Task: estimate the WC result for V$_{3}$Ag$_{2}$S$_{6}$Te (space group P-62m, #189).
Answer: computed band gap 0.00 eV

Q: What does PBEsol give for ordered Ca$_{0.5}$Sr$_{0.5}$TiO$_{3}$ (space group P4mm, #99)?
A: The computed band gap is 1.77 eV.

Task: estimate the PBEsol result for PdCuOSe (space group Cm, #8).
Answer: computed band gap 0.00 eV

When GeO2 (P3221) is measured, the band gap is 6.6 eV (hexagonal, quartz type).
Task: estimate the HSE06 result for alpha-quartz GeO2 (space group P3221).
Answer: computed band gap 5.11 eV

Q: What does PBE give for Pt2In3Al (space group Cmmm) (-4.5% biaxial strain in the (001) plane)?
A: The computed band gap is 0.00 eV.

Task: estimate the GW (G₀W₀@PBE) result for TaAlPb$_{2}$O$_{6}$ (space group P4/mmm, #123).
Answer: computed band gap 2.85 eV

Task: estimate the PBE result for GeSi$_{2}$ (space group Cm, #8).
Answer: computed band gap 0.53 eV

Experiment gives BiLi3 (Fm-3m) a band gap of 0.7 eV (thermal gap).
Q: What does r2SCAN give for cubic BiLi$_{3}$?
A: The computed band gap is 0.77 eV.

Task: estimate the PBEsol result for SnSi$_{2}$Ge$_{3}$ (space group P3m1, #156) (+2.4% uniaxial strain along [1-100]).
Answer: computed band gap 0.00 eV

Task: estimate the HSE06@PBE result for PbZrBa$_{2}$O$_{6}$ (space group Fm-3m, #225) (-2% biaxial strain in the (111) plane).
Answer: computed band gap 4.21 eV

Task: estimate the PBE result for Na$_{2}$H$_{2}$NI (space group Pm, #6).
Answer: computed band gap 0.00 eV

Q: What does revTPSS give for Pd3Sn (space group P-6m2) (+2.4% biaxial strain in the (0001) plane)?
A: The computed band gap is 0.00 eV.